Simulation summary

- methylated amorphous SiO2 (a model of SiOCH), with 2.8 Si-CH3 and 1.4 OH per nm², carrying the product of Mo(CO)6 → Mo(CO)5* + CO, H2 adsorbed, 1.45 nm² cell: r2SCAN+rVV10 (remark: one patch of a glass that a learned potential made; the slab may have a lower form) dipole moment change per cell upon adsorption (positive end outward = positive) 0.00 e Å, ZPVE contribution to the adsorption energy 0.05 eV
- a-Al2O3 slab with 7.2 surface OH per nm², hexanethiol adsorbed, 1.11 nm² cell: r2SCAN+rVV10 (remark: crowded by its periodic images; one patch of a glass that a learned potential made; the slab has a lower form) dipole moment change per cell upon adsorption (positive end outward = positive) 0.22 e Å, ZPVE contribution to the adsorption energy 0.06 eV
- clean Ru(0001) surface, aniline adsorbed, 1.01 nm² cell: r2SCAN+rVV10 dipole moment change per cell upon adsorption (positive end outward = positive) 0.85 e Å, Φ(with adsorbate) − Φ(without adsorbate) -1.56 eV, ZPVE contribution to the adsorption energy -0.03 eV, harmonic adsorption entropy at 250 °C and 1 bar -208 J/(mol K)
- clean TiN(100) surface, (diethylamino)trimethylsilane adsorbed, 1.16 nm² cell: r2SCAN+rVV10 dipole moment change per cell upon adsorption (positive end outward = positive) 0.36 e Å, Φ(with adsorbate) − Φ(without adsorbate) -0.57 eV, ZPVE contribution to the adsorption energy 0.05 eV, harmonic adsorption entropy at 250 °C and 1 bar -216 J/(mol K)
- amorphous Si3N4 surface with 4.3 NH2 nm⁻² and 4.3 NH nm⁻², 1-octanethiol adsorbed, 2.33 nm² cell: r2SCAN+rVV10 (remark: one patch of a glass that a learned potential made; the slab has a lower form) dipole moment change per cell upon adsorption (positive end outward = positive) -0.13 e Å, ZPVE contribution to the adsorption energy 0.05 eV, harmonic adsorption entropy at 250 °C and 1 bar -215 J/(mol K)
- bare W(110), CF3C2H4SH adsorbed, 1.13 nm² cell: r2SCAN+rVV10 dipole moment change per cell upon adsorption (positive end outward = positive) 0.32 e Å, Φ(with adsorbate) − Φ(without adsorbate) -0.51 eV, ZPVE contribution to the adsorption energy 0.03 eV, harmonic adsorption entropy at 250 °C and 1 bar -202 J/(mol K)
- amorphous Ta2O5 with 4.7 OH per nm², butylphosphonic acid adsorbed, 1.27 nm² cell: r2SCAN+rVV10 (remark: one patch of a glass that a learned potential made; the slab has a lower form) dipole moment change per cell upon adsorption (positive end outward = positive) 0.23 e Å, ZPVE contribution to the adsorption energy 0.08 eV, harmonic adsorption entropy at 250 °C and 1 bar -248 J/(mol K)